Mg2Sc2Ni intermetallic (#139) by OFR2 => DOS near EF (about ±0.2 eV) 0.523 states/eV per atom
NbZr2C (niobium zirconium carbide) (#63) by HSE12s => DOS near EF (about ±0.2 eV) 0.715 states/eV per atom
Pd2Cd3 intermetallic (#164) by MS-B86bl => DOS near EF (about ±0.2 eV) 0.384 states/eV per atom
ScZr4Zn intermetallic (#65), with the lattice vectors of ScZr4Mg by PBEsol => DOS near EF (about ±0.2 eV) 1.193 states/eV per atom
CdCo3Ge2 (cadmium cobalt germanide) (#191) by PBEsol+SOC => DOS near EF (about ±0.2 eV) 0.929 states/eV per atom, highest spin magnetic moment among all atomic sites 0.337 μ_B, maximum on-site orbital magnetic moment (absolute value) 0.028 μ_B
CaYPt2 intermetallic (#123), under uniaxial strain of -0.75% in the [001] direction by rSCAN => DOS near EF (about ±0.2 eV) 0.409 states/eV per atom, mean Fermi velocity ⟨vF⟩ 7.322 10⁵ m/s
KCu4P3 (R-3m) by HSE06 => DOS near EF (about ±0.2 eV) 0.365 states/eV per atom
rock-salt vanadium carbide (#225), +3.38% shear, axes [110] and [001] by rVV10 => DOS near EF (about ±0.2 eV) 0.595 states/eV per atom, mean Fermi velocity ⟨vF⟩ 4.457 10⁵ m/s, E_strain 5.906 meV/atom, tangential stress 6.167 GPa
MgAuCu2 intermetallic (#139) by HISS+SOC => DOS near EF (about ±0.2 eV) 0.228 states/eV per atom, mean Fermi velocity ⟨vF⟩ 13.93 10⁵ m/s
Au2PdSn intermetallic (#119) by r2SCAN => DOS near EF (about ±0.2 eV) 0.414 states/eV per atom, mean Fermi velocity ⟨vF⟩ 7.819 10⁵ m/s, direction-averaged ωp 6.560 eV, intraband plasma energy for polarisation parallel to the basal plane 6.602 eV, c-axis Drude plasma frequency 6.476 eV, ρ0λ averaged over transport directions 10.31 10⁻¹⁶ Ω m²
LaRuSn3 intermetallic (#107) by r2SCAN => DOS near EF (about ±0.2 eV) 0.401 states/eV per atom, direction-averaged ωp 3.530 eV, intraband plasma energy for polarisation parallel to the basal plane 3.013 eV, c-axis Drude plasma frequency 4.385 eV, ρ0λ averaged over transport directions 22.52 10⁻¹⁶ Ω m², ρλ perpendicular to the c-axis 29.50 10⁻¹⁶ Ω m²
Lu2Ga intermetallic (#139), with the lattice vectors of Y2Ga by AM05 => DOS near EF (about ±0.2 eV) 0.805 states/eV per atom, mean Fermi velocity ⟨vF⟩ 3.324 10⁵ m/s
Ti2Co3Al (P4/mmm) by r2SCAN => DOS near EF (about ±0.2 eV) 0.372 states/eV per atom, electron spin polarization in an energy window around EF 79.17 %, Hill-averaged shear modulus GH 97.22 GPa, Young's modulus (Voigt–Reuss–Hill average) 244.9 GPa, elastic stiffness constant C11 274.7 GPa, elastic stiffness constant C12 116.6 GPa
YAgZnAl2 intermetallic (#107) by r2SCAN => DOS near EF (about ±0.2 eV) 0.368 states/eV per atom, direction-averaged ωp 5.482 eV, intraband plasma energy for polarisation parallel to the basal plane 5.586 eV, c-axis Drude plasma frequency 5.268 eV, ρ0λ averaged over transport directions 13.38 10⁻¹⁶ Ω m², ρλ perpendicular to the c-axis 13.00 10⁻¹⁶ Ω m²
YZrN2 (yttrium zirconium nitride) (#166) by PBEsol => DOS near EF (about ±0.2 eV) 0.233 states/eV per atom, mean Fermi velocity ⟨vF⟩ 8.376 10⁵ m/s, Hill-averaged shear modulus GH 158.1 GPa, Young's modulus (Voigt–Reuss–Hill average) 382.6 GPa, elastic stiffness constant C11 422.7 GPa, elastic stiffness constant C12 108.0 GPa
Ni2In3 intermetallic (#164) by LDA => DOS near EF (about ±0.2 eV) 0.338 states/eV per atom
La3GaO (lanthanum gallium oxide) (#221) by r2SCAN => DOS near EF (about ±0.2 eV) 0.571 states/eV per atom, Hill-averaged shear modulus GH 39.24 GPa, Young's modulus (Voigt–Reuss–Hill average) 99.77 GPa, elastic stiffness constant C11 139.1 GPa, elastic stiffness constant C12 39.50 GPa, elastic stiffness constant C44 33.44 GPa
La4PAsSb2 (#10), under uniaxial strain of +1% in the [001] direction by optB88-vdW => DOS near EF (about ±0.2 eV) 0.117 states/eV per atom
Ca2PtGaO6 (calcium platinum gallium oxide) (#148), under 4 GPa pressure by rSCAN => DOS near EF (about ±0.2 eV) 0.508 states/eV per atom
V2CSi (#31), with the lattice vectors of Mo2CSi by PBEsol => DOS near EF (about ±0.2 eV) 0.583 states/eV per atom
LaAu2AgAl2 intermetallic (#164) by LDA => DOS near EF (about ±0.2 eV) 0.520 states/eV per atom
Ge2N2O (#139) by MS1 => DOS near EF (about ±0.2 eV) 0.096 states/eV per atom
InAu2Sb (indium gold antimonide) (#166) by PBEsol => DOS near EF (about ±0.2 eV) 0.435 states/eV per atom, mean Fermi velocity ⟨vF⟩ 11.09 10⁵ m/s
W2Ru3Al3 (Amm2) by r²SCAN+SOC => DOS near EF (about ±0.2 eV) 0.396 states/eV per atom
rock-salt niobium monocarbide (#225), under biaxial strain of +2% in the (110) plane by r²SCAN+D3(BJ) => DOS near EF (about ±0.2 eV) 0.361 states/eV per atom, mean Fermi velocity ⟨vF⟩ 8.210 10⁵ m/s, direction-averaged ωp 7.545 eV, ρ0λ averaged over transport directions 7.255 10⁻¹⁶ Ω m², direction-averaged in-plane stress σip (positive for tension) 12.01 GPa
MgYGaSn intermetallic (#47) by PBEsol => DOS near EF (about ±0.2 eV) 0.409 states/eV per atom, mean Fermi velocity ⟨vF⟩ 6.886 10⁵ m/s, Hill-averaged shear modulus GH 37.36 GPa, Young's modulus (Voigt–Reuss–Hill average) 93.52 GPa, direction-averaged ωp 5.782 eV, ρ0λ averaged over transport directions 12.98 10⁻¹⁶ Ω m²
ScHfZnIn intermetallic (#99) by rev-vdW-DF2 => DOS near EF (about ±0.2 eV) 0.752 states/eV per atom, mean Fermi velocity ⟨vF⟩ 2.439 10⁵ m/s
InGaNSb (#31) by r²SCAN+rVV10+SOC => DOS near EF (about ±0.2 eV) 0.248 states/eV per atom
Zr2CrAu intermetallic (#225) by LDA (VWN) => DOS near EF (about ±0.2 eV) 1.038 states/eV per atom, mean Fermi velocity ⟨vF⟩ 2.806 10⁵ m/s
MgPdCuGa (F-43m) by revTPSS => DOS near EF (about ±0.2 eV) 0.297 states/eV per atom, mean Fermi velocity ⟨vF⟩ 10.97 10⁵ m/s
PdNi4AlP (palladium nickel aluminum phosphide) (#123) by r²SCAN+rVV10 => DOS near EF (about ±0.2 eV) 0.169 states/eV per atom
Mg3PdAl3Ge2 (magnesium palladium aluminum germanide) (#189) by optB88-vdW => DOS near EF (about ±0.2 eV) 0.195 states/eV per atom